| Compound | Symmetry | System | Functional | Remark | Surface formation energy [J/m^2] |
|---|---|---|---|---|---|
| AlCuIrZr | F-43m | (110) surface plane, 4.4 Å thick layer | GGA-PBEsol | - | 1.8 |
| In3Ga2P2As3 | Cm | (010) surface, 4.1 Å film | MACE-MPA-0 (machine-learned potential) | - | 0.5 |
| AlGa2N2P | Imm2 | (100) surface plane, 8.5 Å thick layer | PET-MAD-S 1.6 (machine-learned potential) | - | 1.1 |
| Cs2GeBr6 | Fm-3m | (110) surface plane, 3.8 Å thick layer | GGA-PBEsol | - | 0.1 |
| RhBa2 | P4_2/mnm | (100) surface plane, 10.7 Å thick layer | HSE06 hybrid DFT | doubtful: it includes the strain energy of another functional's geometry | 0.4 |
| RuNb2 | P-3m1 | (11-20) surface plane, 6.7 Å thick layer | r2SCAN meta-GGA | - | 2.5 |
| WTiB2 | Amm2 | (110) surface plane, 6.6 Å thick layer | HSE06 hybrid DFT | doubtful: it includes the strain energy of another functional's geometry | 3.5 |
| TaNbMoCr | F-43m | (110) surface, 6.6 Å film | r2SCAN meta-GGA | - | 2.6 |
| CuCo4Ti5 | P4/mmm | (110) surface plane, 4.1 Å thick layer | PET-OMat-S (machine-learned potential) | - | 1.6 |
| Sn2Pb3Se5 | Immm | (010) surface plane, 9.1 Å thick layer | PET-MAD-S 1.6 (machine-learned potential) | - | 0.3 |
| La3GeS2 | P-3m1 | (11-20) surface plane, 8.5 Å thick layer | PET-OMat-S (machine-learned potential) | - | 0.9 |
| AuAgK2Te2 | P-6m2 | (11-20) surface plane, 7.0 Å thick layer | MACE-MPA-0 (machine-learned potential) | - | 0.3 |